Relaxed structures from a DFT study of these cases:
- an O vacancy with added 2 H near the interface of monoclinic HfO2(001) on amorphous SiO2
- an O vacancy near the interface of monoclinic HfO2(001) on amorphous SiO2

They can include metastable forms and reference structures, such as a clean host or a free molecule. Learned potentials proposed many of the starting structures, and made any amorphous part.

A periodic cell (H2Hf50O177Si39, charge +4), relaxed in r2SCAN:
268
Lattice="11.4649 0 0 0.1224 11.5557 0 0 0 26.6217" pbc="T T T"
O 0.523 4.072 0.037
O 10.451 1.837 0.094
O 2.867 8.644 0.083
O 3.402 11.315 0.068
O 1.181 6.733 0.212
O 7.942 8.83 0.163
O 6.112 4.157 0.282
O 2.762 2.283 0.508
O 9.663 5.283 0.547
O 0.574 9.301 0.497
O 7.421 0.261 0.637
Hf 5.651 11.405 0.661
O 5.475 7.045 0.769
Hf 3.561 6.79 0.876
Hf 9.995 9.004 0.959
Hf 0.753 2.237 1.182
Hf 7.753 4.49 1.154
Hf 4.665 3.192 1.312
Hf 9.122 0.746 1.363
Hf 0.139 5.572 1.55
Hf 2.367 10.112 1.502
Hf 6.836 7.999 1.702
O 1.142 0.308 1.771
O 8.272 2.674 1.793
O 3.607 4.939 1.771
O 10.627 7.345 2.021
O 5.931 9.769 1.997
O 5.446 1.484 2.361
O 10.105 10.678 2.432
O 0.913 3.774 2.538
O 7.736 6.134 2.456
O 3.287 8.382 2.576
O 10.781 1.751 2.733
O 3.849 10.997 2.717
O 6.28 4.026 2.783
O 8.611 8.642 2.79
O 1.647 6.284 2.857
O 3.516 2.888 3.201
O 10.32 5.101 3.243
O 8.075 0.494 3.313
O 1.235 9.746 3.279
Hf 0.179 0.003 3.632
Hf 7.151 2.274 3.582
O 5.871 7.551 3.553
Hf 2.624 4.646 3.678
Hf 9.524 6.94 3.691
Hf 4.791 9.385 3.699
Hf 3.916 1.093 3.966
Hf 10.867 3.34 4.128
Hf 6.332 5.583 4.077
Hf 1.773 7.955 4.098
Hf 8.648 10.26 4.129
O 1.913 0.82 4.39
O 8.832 3.017 4.491
O 4.351 5.412 4.556
O 11.232 7.571 4.575
O 6.629 9.846 4.682
O 5.857 1.332 5.016
O 1.298 3.645 5.103
O 10.509 10.531 5.077
O 8.162 5.898 5.153
H 5.912 7.613 5.242
O 3.658 8.256 5.186
O 11.135 1.449 5.347
O 4.31 10.789 5.28
O 6.568 3.821 5.383
O 2.049 6.089 5.448
O 8.959 8.335 5.444
O 3.605 2.097 5.886
O 1.389 8.991 5.931
O 10.477 4.363 5.965
O 8.236 11.213 6.022
O 5.966 7.053 6.06
Hf 6.201 11.209 6.15
Hf 1.592 1.751 6.269
Hf 8.486 3.969 6.319
Hf 10.9 8.61 6.341
Hf 3.831 6.374 6.4
Hf 9.915 0.385 6.73
Hf 5.287 2.83 6.74
Hf 3.123 9.666 6.736
Hf 0.749 5.036 6.791
Hf 7.932 7.186 6.828
O 8.954 2.18 7.122
O 2.23 11.469 7.061
O 4.455 4.639 7.2
O 11.309 6.848 7.257
O 6.187 1.103 7.675
O 1.667 3.356 7.714
O 10.917 10.243 7.69
O 8.636 5.589 7.773
O 4.019 7.937 7.829
O 5.083 10.332 7.794
O 0.12 1.27 7.94
O 7.041 3.635 8.009
O 9.347 8.169 8.042
O 2.429 5.925 8.06
O 4.259 2.456 8.544
O 2.065 9.302 8.527
O 8.871 0.07 8.567
O 11.177 4.697 8.645
O 6.738 7.108 8.627
Hf 7.946 1.882 8.925
H 7.337 10.625 8.896
Hf 1.141 11.132 8.887
Hf 3.305 4.231 9.022
Hf 10.273 6.479 9.12
Hf 5.514 8.659 9.064
Hf 4.712 0.63 9.295
O 7.365 9.73 9.275
Hf 0.184 2.877 9.398
Hf 9.559 9.784 9.386
Hf 7.082 5.179 9.502
Hf 2.454 7.545 9.529
O 2.766 0.213 9.67
O 9.649 2.445 9.87
O 5.093 4.891 9.892
O 0.537 7.081 9.983
O 11.357 10.135 10.237
O 6.622 0.795 10.257
O 2.044 3.16 10.319
O 8.967 5.398 10.415
O 0.491 0.982 10.539
O 7.341 3.285 10.548
O 4.42 7.696 10.456
O 5.163 10.188 10.514
O 2.841 5.589 10.686
O 9.723 7.968 10.693
O 4.359 1.611 11.043
O 8.976 10.86 11.105
O 2.146 8.814 11.168
O 11.26 3.846 11.271
O 6.71 6.021 11.525
Hf 2.329 1.191 11.56
Hf 9.236 3.61 11.637
Hf 7.038 10.521 11.618
Hf 4.7 5.84 11.741
Hf 6.152 2.188 11.843
Hf 0.142 8.239 11.799
O 7.344 8.656 11.929
Hf 10.759 11.537 11.862
Hf 3.898 9.434 11.991
Hf 1.553 4.566 12.107
Hf 8.398 7.017 12.35
O 3.109 11.137 12.355
O 5.005 3.817 12.537
O 1.476 6.845 12.632
O 10.95 9.826 12.719
O 9.656 1.655 12.799
O 7.262 0.65 12.883
O 2.554 2.848 12.864
O 4.031 7.639 13.04
O 0.75 0.618 13.096
O 7.627 3.049 13.071
O 9.303 4.969 13.091
O 10.475 7.056 13.141
O 5.533 10.479 13.117
O 3.27 5.343 13.344
O 4.797 1.542 13.595
Si 3.998 3.039 13.608
Si 8.281 1.693 13.7
O 0.418 4.743 13.665
Si 2.722 6.851 13.672
Si 10.552 5.584 13.966
O 1.616 9.804 14.242
Si 5.07 0.01 14.299
O 8.041 7.11 14.27
Si 0.893 11.296 14.466
O 10.837 11.091 15.025
O 3.866 3.431 15.111
O 2.294 7.409 15.119
O 3.978 10.931 15.098
O 8.237 1.67 15.307
O 6.185 0.26 15.406
O 10.362 5.417 15.546
O 8.939 9.238 15.475
Si 1.585 8.811 15.561
O 1.622 0.448 15.652
Si 8.22 7.787 15.738
O 11.484 8.682 15.902
Si 10.341 9.853 15.985
Si 6.913 1.401 16.291
Si 2.946 11.124 16.33
O 6.026 2.76 16.421
O 6.757 7.912 16.369
Si 4.622 3.589 16.534
O 4.774 5.179 16.731
O 2.396 9.631 16.706
O 9.065 7.024 16.912
Si 10.252 5.936 17.09
O 0.182 6.618 17.538
O 10.219 10.399 17.473
O 3.483 0.354 17.551
O 3.577 2.996 17.592
O 4.58 7.725 17.632
O 7.197 0.8 17.749
Si 6.086 8.337 17.773
Si 4.216 6.162 17.912
O 6.324 9.923 17.855
O 2.636 6 18.095
O 9.981 4.791 18.236
Si 3.106 1.694 18.412
O 1.525 1.669 18.688
Si 7.028 11.076 18.749
Si 1.227 6.4 18.758
Si 10.066 10.606 19.065
O 5.014 5.66 19.224
O 6.68 7.694 19.153
O 8.471 10.68 19.38
O 10.741 0.387 19.463
O 1.383 7.748 19.615
O 3.988 1.708 19.741
Si 10.717 4.422 19.68
O 0.66 5.221 19.701
Si 0.39 1.488 19.842
O 11.032 2.866 19.92
O 10.767 9.375 19.854
O 5.934 11.34 19.904
Si 6.172 6.436 20.037
O 7.416 5.471 20.342
Si 0.739 8.939 20.47
O 1.812 10.164 20.465
Si 4.823 0.753 20.73
O 9.827 4.868 20.962
O 1.18 1.045 21.214
O 5.481 6.812 21.472
O 5.865 1.667 21.55
Si 8.354 5.002 21.57
Si 2.179 11.271 21.602
O 3.791 11.548 21.615
O 5.24 4.166 21.961
O 0.522 8.502 22.028
O 7.771 3.578 22.153
Si 6.273 2.981 22.36
Si 5.041 5.672 22.528
O 8.311 6.145 22.758
O 1.665 10.639 23.042
O 3.543 5.777 23.074
Si 0.722 9.338 23.387
O 6.067 2.491 23.914
O 5.972 5.79 23.861
Si 7.37 6.537 24.023
O 10.754 9.777 24
O 10.082 0.682 24.333
O 7.112 8.102 24.325
O 11.196 2.983 24.399
O 1.7 4.667 24.359
Si 3.219 5.145 24.525
O 8.24 10.388 24.546
O 3.513 1.417 24.565
O 1.323 8.39 24.573
O 10.697 5.501 24.757
Si 9.776 10.746 24.804
Si 4.799 2.411 24.872
O 4.109 3.86 24.996
Si 0.316 4.349 25.033
Si 11.047 1.61 25.179
Si 7.255 9.364 25.322
O 8.104 5.958 25.384
O 1.088 1.094 25.684
O 3.46 6.209 25.676
Si 9.667 6.188 25.777
O 5.915 10.124 25.791
Si 2.73 1.089 25.94
O 10.115 7.699 26.029
Si 1.369 8.209 26.158
O 5.195 1.794 26.358
O 9.942 10.77 26.447

A periodic cell (H2Hf50O177Si39, charge +4), relaxed in r2SCAN:
268
Lattice="11.4649 0 0 0.1224 11.5557 0 0 0 26.6217" pbc="T T T"
O 0.522 4.077 0.025
O 10.447 1.842 0.082
O 2.864 8.653 0.072
O 7.94 8.835 0.146
O 3.395 11.317 0.059
O 1.184 6.739 0.204
O 6.107 4.162 0.264
O 2.757 2.282 0.499
O 9.665 5.28 0.543
O 0.57 9.306 0.479
O 7.421 0.248 0.682
Hf 5.642 11.41 0.66
O 5.463 7.041 0.754
Hf 3.546 6.793 0.861
Hf 9.993 9.004 0.926
Hf 7.744 4.496 1.139
Hf 0.753 2.246 1.171
Hf 4.66 3.204 1.298
Hf 9.129 0.764 1.36
Hf 0.14 5.577 1.54
Hf 2.358 10.118 1.493
Hf 6.824 7.997 1.676
O 1.131 0.313 1.758
O 8.261 2.677 1.781
O 3.593 4.945 1.751
O 10.617 7.348 2.002
O 5.924 9.765 1.98
O 5.447 1.499 2.353
O 7.733 6.144 2.44
O 10.089 10.678 2.412
O 0.911 3.778 2.529
O 3.275 8.393 2.568
O 10.778 1.756 2.728
O 3.854 11.008 2.697
O 6.274 4.044 2.765
O 8.608 8.643 2.763
O 1.639 6.294 2.852
O 3.518 2.905 3.19
O 10.335 5.117 3.244
O 1.224 9.76 3.273
O 8.096 0.517 3.384
O 5.879 7.576 3.538
Hf 0.187 0.021 3.63
Hf 7.147 2.304 3.583
Hf 2.625 4.664 3.677
Hf 9.522 6.934 3.677
Hf 4.781 9.39 3.683
Hf 3.92 1.113 3.941
Hf 8.658 10.239 4.045
Hf 10.883 3.35 4.127
Hf 6.329 5.599 4.071
Hf 1.763 7.962 4.098
O 1.921 0.839 4.365
O 8.842 3.053 4.455
O 4.35 5.428 4.537
O 11.202 7.603 4.562
O 6.619 9.922 4.66
O 5.868 1.33 5.007
O 1.32 3.667 5.095
O 8.175 5.901 5.138
O 10.454 10.603 5.061
H 5.912 7.622 5.224
O 3.651 8.271 5.176
O 11.173 1.481 5.345
O 4.271 10.796 5.27
O 6.575 3.821 5.354
O 2.046 6.115 5.443
O 8.916 8.395 5.461
O 3.627 2.089 5.871
O 1.369 8.993 5.918
O 10.489 4.333 5.977
O 5.966 7.042 6.024
O 8.226 10.981 6.21
Hf 6.076 11.214 6.156
Hf 1.632 1.758 6.271
Hf 8.491 3.959 6.307
Hf 3.834 6.392 6.41
Hf 10.892 8.603 6.359
H 8.385 10.075 6.524
Hf 5.301 2.847 6.748
Hf 10.025 0.438 6.774
Hf 0.761 5.042 6.8
Hf 7.922 7.149 6.847
Hf 3.093 9.648 6.755
O 8.869 2.107 7.026
O 2.206 11.465 7.052
O 4.461 4.648 7.188
O 11.291 6.85 7.245
O 6.169 1.098 7.645
O 1.669 3.346 7.705
O 10.911 10.238 7.66
O 8.66 5.563 7.761
O 4.01 7.941 7.822
O 5.053 10.331 7.781
O 0.113 1.27 7.934
O 7.046 3.625 7.985
O 9.31 8.18 8.03
O 2.429 5.917 8.05
O 4.265 2.462 8.534
O 2.037 9.295 8.519
O 8.935 0.107 8.582
O 11.202 4.716 8.648
O 6.704 7.052 8.565
Hf 7.924 1.851 8.921
Hf 1.114 11.105 8.913
Hf 3.319 4.235 9.027
Hf 10.271 6.494 9.14
Hf 5.592 8.714 9.092
Hf 4.711 0.621 9.304
Hf 0.183 2.896 9.408
Hf 9.409 9.814 9.417
Hf 7.09 5.174 9.503
Hf 2.486 7.546 9.533
O 7.362 9.572 9.537
O 2.744 0.228 9.652
O 9.64 2.489 9.808
O 5.101 4.883 9.894
O 0.549 7.08 9.965
O 6.605 0.827 10.24
O 11.301 10.133 10.226
O 2.05 3.181 10.315
O 8.978 5.377 10.393
O 0.48 0.99 10.536
O 7.339 3.286 10.537
O 4.458 7.712 10.455
O 5.102 10.222 10.508
O 2.856 5.611 10.677
O 9.716 7.935 10.716
O 4.34 1.617 11.035
O 2.141 8.817 11.147
O 8.971 10.894 11.146
O 11.266 3.836 11.271
O 6.725 6.062 11.506
Hf 2.318 1.209 11.556
Hf 9.232 3.604 11.626
Hf 7.043 10.476 11.583
Hf 4.714 5.862 11.734
Hf 6.144 2.185 11.833
Hf 0.13 8.231 11.783
Hf 10.769 11.52 11.863
Hf 3.881 9.455 11.994
Hf 1.557 4.583 12.106
O 7.416 8.7 12.191
O 3.061 11.145 12.343
Hf 8.406 7.02 12.413
O 5.009 3.834 12.525
O 1.479 6.845 12.618
O 10.974 9.813 12.723
O 9.646 1.654 12.768
O 7.24 0.652 12.858
O 2.555 2.866 12.859
O 4.028 7.649 13.031
O 0.736 0.634 13.112
O 7.623 3.052 13.054
O 9.33 4.947 13.085
O 5.493 10.502 13.085
O 10.484 7.052 13.167
O 3.277 5.352 13.335
O 4.793 1.562 13.584
Si 4.001 3.063 13.599
Si 8.271 1.684 13.67
O 0.435 4.747 13.672
Si 2.723 6.858 13.663
Si 10.56 5.573 13.979
Si 5.065 0.025 14.277
O 8.075 7.002 14.342
O 1.62 9.814 14.251
Si 0.883 11.3 14.474
O 10.825 11.073 15.021
O 3.871 3.45 15.104
O 2.298 7.412 15.112
O 3.964 10.971 15.083
O 8.238 1.661 15.279
O 6.182 0.256 15.387
O 8.956 9.188 15.483
O 10.366 5.391 15.558
Si 1.6 8.815 15.565
O 1.598 0.444 15.677
Si 8.243 7.74 15.776
O 11.504 8.681 15.927
Si 10.344 9.835 15.986
Si 6.918 1.395 16.266
Si 2.945 11.134 16.329
O 6.033 2.756 16.404
O 6.777 7.883 16.398
Si 4.634 3.591 16.525
O 4.794 5.179 16.735
O 2.425 9.63 16.703
O 9.089 6.999 16.962
Si 10.273 5.905 17.105
O 0.213 6.578 17.534
O 10.212 10.4 17.468
O 3.484 0.358 17.553
O 3.591 2.999 17.585
O 4.593 7.723 17.649
O 7.208 0.798 17.727
Si 6.098 8.336 17.786
O 6.336 9.923 17.848
Si 4.239 6.156 17.921
O 2.664 5.984 18.121
O 10.004 4.767 18.258
Si 3.115 1.702 18.409
O 1.533 1.686 18.691
Si 7.039 11.083 18.735
Si 1.247 6.383 18.765
Si 10.072 10.61 19.058
O 5.048 5.655 19.228
O 6.691 7.712 19.175
O 8.479 10.693 19.38
O 10.756 0.388 19.455
O 1.386 7.743 19.607
O 3.992 1.716 19.743
Si 10.736 4.415 19.703
O 0.679 5.215 19.723
Si 0.403 1.486 19.845
O 10.772 9.379 19.847
O 5.943 11.351 19.887
O 11.045 2.86 19.956
Si 6.192 6.443 20.045
O 7.44 5.483 20.355
Si 0.744 8.936 20.457
O 1.824 10.155 20.458
Si 4.833 0.755 20.721
O 9.846 4.869 20.985
O 1.195 1.035 21.213
O 5.493 6.813 21.479
O 5.874 1.664 21.55
Si 8.369 5.003 21.583
Si 2.195 11.262 21.593
O 3.807 11.54 21.607
O 5.248 4.164 21.954
O 0.522 8.5 22.017
O 7.779 3.578 22.158
Si 6.28 2.98 22.355
Si 5.046 5.668 22.522
O 8.318 6.14 22.779
O 1.68 10.631 23.035
O 3.544 5.77 23.061
Si 0.727 9.337 23.374
O 6.066 2.497 23.912
O 5.967 5.782 23.865
Si 7.362 6.534 24.029
O 10.762 9.784 23.992
O 10.077 0.69 24.318
O 1.693 4.683 24.348
O 7.1 8.101 24.324
O 11.201 2.983 24.386
Si 3.217 5.147 24.513
O 8.242 10.387 24.527
O 3.512 1.417 24.557
O 1.322 8.384 24.559
O 10.681 5.493 24.747
Si 9.776 10.752 24.787
Si 4.796 2.413 24.865
O 4.096 3.858 24.997
Si 0.312 4.351 25.02
Si 11.046 1.612 25.166
Si 7.252 9.371 25.307
O 8.09 5.96 25.4
O 1.084 1.093 25.674
O 3.458 6.218 25.66
Si 9.659 6.182 25.771
O 5.92 10.143 25.781
Si 2.725 1.089 25.928
O 10.111 7.695 26.009
Si 1.371 8.214 26.143
O 5.194 1.795 26.352
O 9.938 10.779 26.43

A periodic cell (H2Hf50O177Si39, charge +3, net moment 1 μB), relaxed in r2SCAN:
268
Lattice="11.4649 0 0 0.1224 11.5557 0 0 0 26.6217" pbc="T T T"
O 0.524 4.08 0.035
O 10.462 1.845 0.097
O 2.877 8.649 0.078
O 7.937 8.847 0.122
O 3.42 11.325 0.084
O 1.181 6.738 0.203
O 6.123 4.164 0.311
O 2.769 2.295 0.515
O 9.643 5.296 0.539
O 0.583 9.312 0.498
O 7.431 0.268 0.636
O 5.479 7.028 0.727
Hf 5.661 11.404 0.657
Hf 3.567 6.789 0.883
Hf 9.992 9.021 0.947
Hf 0.762 2.239 1.191
Hf 7.744 4.506 1.218
Hf 9.116 0.782 1.382
Hf 4.686 3.196 1.351
Hf 0.132 5.581 1.544
Hf 2.386 10.106 1.519
Hf 6.828 8 1.666
O 1.164 0.316 1.777
O 8.281 2.695 1.824
O 3.597 4.927 1.758
O 5.878 9.747 1.932
O 10.635 7.359 2.002
O 5.458 1.482 2.381
O 10.117 10.701 2.418
O 0.904 3.779 2.533
O 7.747 6.173 2.469
O 3.278 8.365 2.562
O 10.795 1.759 2.739
O 8.613 8.675 2.735
O 6.29 4.057 2.835
O 1.64 6.279 2.836
O 3.847 10.978 2.759
O 3.51 2.866 3.216
O 10.317 5.11 3.229
O 8.105 0.543 3.305
O 1.234 9.743 3.276
O 5.863 7.562 3.495
Hf 0.194 0.007 3.632
Hf 7.14 2.309 3.639
Hf 2.601 4.63 3.665
Hf 9.507 6.959 3.661
Hf 4.817 9.344 3.718
Hf 3.94 1.071 3.986
Hf 10.851 3.354 4.133
Hf 1.759 7.94 4.087
Hf 8.66 10.295 4.09
Hf 6.309 5.692 4.162
O 1.923 0.805 4.403
O 8.842 3.034 4.521
O 4.316 5.386 4.506
O 11.219 7.568 4.568
O 6.646 9.946 4.554
O 5.862 1.294 5.043
O 1.289 3.632 5.103
O 8.219 5.917 5.131
O 10.528 10.536 5.07
O 3.631 8.237 5.158
O 11.134 1.452 5.346
O 4.335 10.736 5.321
O 6.589 3.783 5.412
O 2.031 6.074 5.417
O 8.942 8.378 5.379
O 3.603 2.066 5.902
O 1.364 8.976 5.929
O 10.479 4.38 5.975
O 8.258 11.254 5.978
O 5.966 6.653 6.123
Hf 6.23 11.115 6.192
Hf 1.587 1.749 6.265
Hf 8.482 4.013 6.347
Hf 3.873 6.358 6.332
Hf 10.865 8.612 6.319
Hf 9.915 0.388 6.713
Hf 5.297 2.791 6.73
Hf 7.81 7.289 6.71
Hf 3.093 9.655 6.707
Hf 0.757 5.048 6.779
O 2.176 11.451 7.043
O 8.973 2.196 7.14
O 4.396 4.583 7.177
O 11.291 6.853 7.248
O 6.208 1.078 7.68
O 1.658 3.361 7.717
O 10.912 10.242 7.688
O 8.533 5.659 7.809
O 4.051 7.951 7.767
O 4.916 10.483 7.883
O 0.112 1.274 7.951
O 7.045 3.602 8.037
O 2.435 5.94 8.047
O 9.299 8.185 8.027
H 5.878 6.633 8.053
O 8.825 0.026 8.546
O 2.082 9.303 8.531
O 4.273 2.459 8.553
O 11.148 4.694 8.638
O 6.552 7.02 8.652
Hf 7.953 1.847 8.919
Hf 1.143 11.132 8.879
Hf 3.308 4.232 8.994
Hf 5.472 8.832 8.998
H 7.408 10.567 8.955
Hf 10.239 6.485 9.074
Hf 4.71 0.651 9.296
Hf 0.18 2.879 9.386
O 7.365 9.716 9.438
Hf 9.57 9.767 9.378
Hf 7.145 5.071 9.544
Hf 2.457 7.537 9.497
O 2.75 0.248 9.668
O 9.651 2.422 9.883
O 5.114 4.894 9.869
O 0.526 7.086 9.953
O 11.36 10.121 10.232
O 6.619 0.801 10.277
O 2.04 3.168 10.313
O 8.997 5.374 10.445
O 4.42 7.737 10.406
O 0.483 0.978 10.546
O 5.15 10.227 10.53
O 7.36 3.263 10.577
O 2.853 5.595 10.666
O 9.707 7.956 10.679
O 4.349 1.621 11.071
O 8.993 10.874 11.114
O 2.133 8.808 11.163
O 11.271 3.827 11.283
O 6.729 6.028 11.521
Hf 2.325 1.2 11.555
Hf 7.059 10.505 11.636
Hf 9.265 3.577 11.662
Hf 4.714 5.863 11.695
Hf 0.145 8.224 11.768
Hf 6.148 2.165 11.86
Hf 10.771 11.522 11.862
O 7.395 8.666 12.041
Hf 3.878 9.438 11.968
Hf 1.566 4.568 12.084
O 3.086 11.138 12.35
Hf 8.412 6.998 12.364
O 5.022 3.828 12.523
O 1.482 6.838 12.615
O 10.976 9.807 12.714
O 9.663 1.641 12.818
O 7.268 0.631 12.905
O 2.561 2.861 12.862
O 4.036 7.648 13.017
O 0.745 0.629 13.116
O 7.627 3.033 13.09
O 9.328 4.932 13.119
O 10.484 7.036 13.132
O 5.514 10.488 13.116
O 3.291 5.348 13.319
O 4.806 1.56 13.608
Si 4.008 3.066 13.593
Si 2.733 6.851 13.647
Si 8.285 1.679 13.712
O 0.451 4.74 13.667
Si 10.58 5.57 13.966
Si 5.064 0.018 14.295
O 8.058 7.05 14.295
O 1.624 9.813 14.251
Si 0.887 11.296 14.474
O 10.829 11.071 15.025
O 3.877 3.453 15.1
O 2.308 7.408 15.098
O 3.962 10.962 15.099
O 8.242 1.653 15.321
O 6.175 0.252 15.414
O 8.95 9.202 15.478
O 10.401 5.42 15.552
Si 1.599 8.805 15.553
O 1.596 0.437 15.685
Si 8.227 7.753 15.744
O 11.499 8.667 15.902
Si 10.347 9.829 15.982
Si 6.911 1.391 16.292
Si 2.937 11.121 16.337
O 6.029 2.755 16.424
O 6.763 7.903 16.373
Si 4.627 3.588 16.525
O 4.783 5.176 16.737
O 2.411 9.617 16.705
O 9.061 6.995 16.93
Si 10.264 5.924 17.095
O 10.222 10.374 17.472
O 3.475 0.341 17.565
O 3.578 2.987 17.575
O 0.18 6.624 17.561
O 4.584 7.722 17.635
O 7.197 0.795 17.753
Si 6.092 8.33 17.774
Si 4.218 6.159 17.912
O 6.329 9.916 17.865
O 2.638 5.997 18.093
O 10 4.77 18.234
Si 3.112 1.693 18.41
O 1.532 1.682 18.694
Si 1.233 6.396 18.769
Si 7.035 11.072 18.754
Si 10.077 10.597 19.061
O 5.009 5.655 19.227
O 6.685 7.684 19.152
O 10.753 0.382 19.449
O 8.482 10.676 19.38
O 1.398 7.741 19.628
O 4.003 1.714 19.734
Si 10.724 4.414 19.685
O 0.669 5.211 19.709
Si 0.396 1.484 19.844
O 11.033 2.858 19.933
O 10.781 9.373 19.858
O 5.946 11.343 19.911
Si 6.172 6.427 20.035
O 7.414 5.455 20.328
Si 0.753 8.937 20.477
O 1.825 10.162 20.463
Si 4.835 0.762 20.731
O 9.827 4.87 20.956
O 1.185 1.039 21.213
O 5.873 1.68 21.55
O 5.484 6.814 21.465
O 3.678 0.001 21.61
Si 8.352 5.008 21.566
Si 2.19 11.27 21.604
O 5.244 4.174 21.967
O 0.537 8.502 22.032
O 7.775 3.586 22.16
Si 6.275 2.99 22.373
Si 5.042 5.682 22.532
O 8.304 6.17 22.727
O 1.681 10.638 23.04
O 3.542 5.791 23.068
Si 0.731 9.341 23.394
O 6.071 2.494 23.92
O 5.978 5.813 23.854
Si 7.373 6.574 24.002
O 10.76 9.789 23.983
O 10.105 0.694 24.325
O 1.697 4.679 24.349
O 7.105 8.141 24.278
O 11.21 2.987 24.399
Si 3.215 5.159 24.523
O 8.254 10.412 24.515
O 3.523 1.425 24.578
O 1.329 8.398 24.576
O 10.692 5.503 24.756
Si 9.787 10.761 24.797
Si 4.804 2.427 24.888
O 4.117 3.878 24.971
Si 0.317 4.357 25.036
Si 11.063 1.617 25.187
Si 7.259 9.395 25.291
O 8.109 6.003 25.351
O 1.102 1.095 25.687
O 3.45 6.224 25.669
O 5.923 10.17 25.744
Si 9.663 6.202 25.773
Si 2.743 1.098 25.958
O 10.123 7.711 26.018
Si 1.377 8.217 26.165
O 5.201 1.817 26.372
O 9.951 10.778 26.432
